Calculated properties

| Crystal | Symmetry | Theory | Remark | Excess enthalpy over a mechanical mixture of P-6 VTaC2 and P-6 WTaC2 [meV atom⁻¹] |
|---|---|---|---|---|
| VW2Ta3C6 | P-6 | PBEsol | doubtful: the cell and its end members may not have kept one structure | 3.363 |